Within r²SCAN, a freestanding sheet of Hf$_{3}$ZrSeTe$_{7}$ is found to have a lattice constant a of 3.986 Å, a lattice constant b of 13.81 Å and a height between the outermost atoms of 3.603 Å.
Within r²SCAN, a neutral P vacancy (next to 1 Ga and 3 In) in In3GaP3As (Amm2) (32-atom cell) is found to have a computed gap between filled and empty levels of 0.000 eV.
Within HISS, the (110) surface of Y$_{2}$PtIn (#123) (12.5 Å thick) (remark: doubtful: it includes the strain energy of another functional's geometry) is found to have a surface energy of 1.01 J/m².
Within r2SCAN+D3(BJ), the (001) surface of Ti$_{5}$In$_{6}$ (#71) (19.8 Å thick) is found to have a work function of 3.97 eV.
A freestanding sheet of LiSnBr$_{3}$ (#36) (number of layers: 2) was studied in HSE06, where its computed band gap equals 3.59 eV.
The (100) surface of Ga$_{2}$Al$_{3}$As$_{3}$Sb$_{2}$ (#44) (4.1 Å thick) was studied in LDA, where its computed band gap equals 1.02 eV.
A neutral copper-on-gallium antisite in Cu$_{9}$ZnGa$_{2}$ (#123) (48-atom supercell) was studied in HSE06, where its density of states within about 0.4 eV of the Fermi level equals 0.225 states/eV per atom.
A neutral molybdenum-site vacancy in MoPtNi$_{2}$ (#139) (32-atom supercell) was studied in r²SCAN, where its mean outward shift of the defect site's first shell of neighbours equals 0.008 Å and its largest shift of a host atom equals 0.050 Å.
Within r2SCAN+D3(BJ), a neutral nitrogen-site vacancy (next to 3 Hf and 2 Zr) in Hf$_{2}$ZrN$_{4}$ (#63) (42-atom supercell, elemental reference states) is found to have a formation energy of 3.29 eV.
Substitutional tin on the bismuth site in Bi$_{2}$MoO$_{6}$ (#136) (x_Sn = 12.5%) was studied in mTASK, where its net spin moment of the cell equals 1 μB and its largest spin moment on one atom equals 0.557 μB.
Within HISS, the (100) surface of Ti$_{4}$CO$_{5}$ (#12) (18.3 Å thick) is found to have a density of states within about 0.2 eV of the Fermi level of 0.153 states/eV per atom.
A neutral titanium-site vacancy in Ti$_{2}$PdSi$_{2}$ (#127) (30-atom supercell) was studied in GGA-PBEsol, where its density of states within about 0.4 eV of the Fermi level equals 0.612 states/eV per atom.